- orthorhombic Rh₅RuSc₆ in Cmmm: DFT-r2SCAN Sc 3d PDOS per atom integrated over occupied states 1.8, scandium 3d band centre (filled states only, Fermi level at zero) -2.44 eV, Ru 4d PDOS per atom integrated over occupied states 7.6, ruthenium 4d band centre (filled states only, Fermi level at zero) -2.00 eV, Rh 4d PDOS per atom integrated over occupied states 8.4, rhodium 4d band centre (filled states only, Fermi level at zero) -2.75 eV
- Mn2AlB2 in P4/mbm: DFT-r2SCAN magnitude of e²qQ/h at the Al site 0.245 MHz, highest pure quadrupole resonance frequency of aluminum 0.074 MHz, boron electric field gradient (V_zz) -0.10 ×10²¹ V/m², electric field gradient asymmetry η at the boron nucleus 0.99, magnitude of e²qQ/h at the B site 0.095 MHz, highest pure quadrupole resonance frequency of boron 0.055 MHz